Task: estimate the GGA-PBEsol result for Zn2PN3 in Cmc21 (+2% biaxial strain in the (001) plane).
Answer: computed lowest direct bandgap 3.273 eV

Q: What does HSE06+D3 give for ScOF in Pmmn?
A: The computed lowest direct bandgap is 6.575 eV.

Q: What does GGA-PBEsol give for ZrHf2PbO7 in P21/m?
A: The computed lowest direct bandgap is 3.384 eV.

Task: estimate the HSE result for AgF2H in R-3m (+2% biaxial strain in the (0001) plane, other dimensions held).
Answer: computed lowest direct bandgap 3.572 eV

Task: estimate the GGA-PBEsol result for TcLiO4 in Cmcm.
Answer: computed lowest direct bandgap 3.185 eV

Q: What does r²SCAN give for 21R-SiC (+6.75% shear, axes [1-100] and [11-20])?
A: The computed lowest direct bandgap is 3.134 eV.
Experimentally, unstrained SiC (cubic, F-43m) has a smallest direct gap of 6.0 eV (300 K).

Task: estimate the r²SCAN result for ScCaNaF6 in P3 (lattice fixed to that of NaCaYF6).
Answer: computed lowest direct bandgap 6.755 eV

Task: estimate the GGA-PBEsol result for CdK4Cl6 in R-3c ((0001) in-plane biaxial strain of +3%, no out-of-plane cell relaxation).
Answer: computed lowest direct bandgap 4.099 eV